Calculated properties

MgAl2Se4 (space group I-42m), at 300 K by r2SCAN+rVV10 → median group velocity of heat-carrying phonons along the direction of lowest thermal conductivity 1.7 km s⁻¹, median heat-carrier lifetime in the least thermally conductive direction 50 ps
CaSi7N10 (space group Pc), free carriers (electrons) by HSE06+SOC → 900 K Seebeck coefficient when doped to 1e+18 carriers per cubic centimeter -560 uV/K, 900 K Seebeck coefficient when doped to 1e+19 carriers per cubic centimeter -363 uV/K, 900 K Seebeck coefficient when doped to 1e+20 carriers per cubic centimeter -177 uV/K, 900 K Seebeck coefficient when doped to 1e+21 carriers per cubic centimeter -47 uV/K
Zn2GaO2N (space group Cmc21) by DFT-r2SCAN → spontaneous polarization 102 μC/cm², ferroelectric switching barrier (upper bound) 138 meV atom⁻¹, upper limit on the depth of the polar energy well 138 meV atom⁻¹, ideal polarisation reversal field (upper limit) 34.6 MV/cm, energy of the nonpolar reference structure relative to the polar phase 138 meV atom⁻¹
Ca3CuAg (space group P21/m) by DFT-r2SCAN → λ_e-ph 0.23, relative contribution of the three lowest phonon branches to λ 32 %, superconducting transition temperature 0.00 K, anisotropic T_c 0.00 K, electronic specific heat coefficient γ including electron-phonon enhancement 8.9 mJ/(K² mol of formula units), spin-summed density of states at the Fermi energy 0.61 per eV per atom